Computed values

We ran HSE06 on r2SCAN geometries on an O atom (bonded to 4 Zn; 2.85 Å from the defect) at an O vacancy (charge 0; the missing O was bonded to 3 Zn; nearest metals Zn at 1.6 Å, Zn at 1.7 Å, Zn at 2.1 Å, Zn at 3.0 Å and Zn at 3.0 Å) in a-InGaZnO (In:Ga:Zn = 1:1:4) (remark: such values missed their lab check; a learned potential made the glass) and found that its ¹⁷O QCC (C_Q) is 2.01 MHz.
We ran HSE06 on r2SCAN geometries on an O atom (bonded to 1 In and 2 Zn; to 1 In and 3 Zn without the defect; 1.47 Å from the defect) at interstitial H (charge +1; as a hydroxyl; nearest metals Zn at 2.3 Å, Zn at 2.3 Å, Zn at 2.6 Å, Zn at 2.6 Å and Zn at 2.7 Å) in a-InZnO (In:Zn = 1:5) (remark: such values missed their lab check; a learned potential made the glass) and found that its ¹⁷O QCC (C_Q) is 2.40 MHz.